hydroxyl-terminated monoclinic HfO2(-111) with 2.3 terminal and 2.3 bridged OH per nm², band of the antisymmetric deformation of CH3 bonded to Si (6 modes per cell) at the reacting site after the step O-H* + SiMe3(NMe2) → O-SiMe3* + HNMe2, 1.3 nm² cell | rev-vdW-DF2 (remark: such values missed their lab check in r2SCAN+rVV10; the product may have lower forms) | intensity-weighted centroid of the harmonic frequencies: 1406 cm^-1
α-cristobalite SiO2(101) with 4.9 single silanols per nm², loss peak (mostly the O-H stretch of weakly hydrogen-bonded OH bonded to Si) in the infrared difference spectrum (after less before, reacting groups only, field normal to the surface, 20 cm-1 line width) of the step O-H* + RuCp2 → O-Ru(C5H5)* + CpH, 1.6 nm² cell | r2SCAN+rVV10 (remark: such values missed their lab check in r2SCAN+rVV10; the product may have lower forms) | harmonic frequency: 3697 cm^-1
Ge(100)-(2×1), with one OH and one H on each dimer, and every OH on the same side of the row, band of the Ge-O stretch of O bonded to Ge and Si (mixed with the Si-O stretch of O bonded to Ge and Si; one mode per cell) at the reacting site after the step O-H* + SiMe3(NMe2) → O-SiMe3* + HNMe2, 1.3 nm² cell | rev-vdW-DF2 (remark: the product may have lower forms) | harmonic frequency: 482 cm^-1
diamond cubic Si (Fd-3m), substitutional tin dopant neighboring nitrogen at an interstitial site, charge 0, Cs symmetry, local vibrational mode: the 3rd highest of 3, mostly of atoms other than the defect's N | PBEsol at r2SCAN's lattice | harmonic vibrational frequency (64-site supercell, single k-point): 534 cm^-1
amorphous InGaZnO4 surface with 6.9 OH groups per nm², band of the bend of OH bonded to Ga and In (the highest in wavenumber of 3 such; one mode per cell), 1.2 nm² cell | rev-vdW-DF2 (remark: such values missed their lab check in r2SCAN+rVV10; one small patch, and a learned potential made the glass) | harmonic frequency: 1044 cm^-1
hydroxylated α-Al2O3(0001) (15.3 bridging OH/nm²), gain peak (mostly the O-H stretch of hydrogen-bonded OH bonded to two Al; the 3rd highest in wavenumber of 3 such) in the infrared difference spectrum (after less before, reacting groups only, field normal to the surface, 20 cm-1 line width) of the step O-H* + MoF6 → O-MoF5* + HF, 1.4 nm² cell | r2SCAN+rVV10 (remark: such values missed their lab check in r2SCAN+rVV10; the product may have lower forms) | harmonic frequency: 3672 cm^-1
wurtzite GaN (P63mc), iron substitutional on gallium neighboring interstitial nitrogen, charge -1, Cs symmetry, local vibrational mode: the 3rd highest of 3, in a phonon gap | PBEsol at r2SCAN's lattice (remark: its lab check passed, but had no case like this) | harmonic vibrational frequency: 454 cm^-1
gaseous RuF(OH)⁺, quartet, cation of: fluoro(hydroxo)ruthenium | ωB97X-D3(BJ) (remark: a ground state's spin is unsure) | harmonic wave number ν̃ of vibration 1 of 6 in order of increasing energy: 128 cm^-1 | harmonic wave number ν̃ of vibration 2 of 6 in order of increasing energy: 201 cm^-1 | harmonic wave number ν̃ of vibration 3 of 6 in order of increasing energy: 727 cm^-1 | harmonic wave number ν̃ of vibration 4 of 6 in order of increasing energy: 757 cm^-1 | harmonic wave number ν̃ of vibration 5 of 6 in order of increasing energy: 816 cm^-1 | harmonic wave number ν̃ of vibration 6 of 6 in order of increasing energy: 3720 cm^-1
4H-SiC, interstitial carbon neighboring nitrogen at an interstitial site, 4H polytype, charge +1, Cs symmetry, local vibrational mode: the 3rd highest of 5 | HSE06 at r2SCAN's lattice | harmonic vibrational frequency: 1298 cm^-1
beta-Si3N4 (P63/m), C on Si's site next to O on N's site, charge +1, Cs symmetry, local vibrational mode: the highest of 3, mainly a stretch of N-C | PBEsol at r2SCAN's lattice | harmonic vibrational frequency: 1291 cm^-1
monoclinic ZrO2 (P21/c), carbon substitutional on oxygen neighboring a carbon substitutional on oxygen, charge +2, at a 3-fold site of O, C1 symmetry, local vibrational mode: the only one, mainly a stretch of C-C | RPBE at r2SCAN's lattice (remark: its lab check passed, but had no case like this; the structure may be metastable in r2SCAN) | harmonic vibrational frequency: 1861 cm^-1
bixbyite In2O3 (Ia-3), nitrogen substitutional on oxygen neighboring a vacant oxygen site, charge +1, C1 symmetry, local vibrational mode: the only one | RPBE at r2SCAN's lattice (remark: its lab check passed, but had no case like this) | harmonic vibrational frequency: 674 cm^-1